DFT results

bare W(110), ordered monolayer of C6H6O (R-OH → RO* + ½ H2, R = phenyl), 4.04 molecules per nm², 2 per cell
functional: BEEF-vdW on rev-vdW-DF2 geometries
remark: not checked against measurements
WF of the uncoated surface: 5.05 eV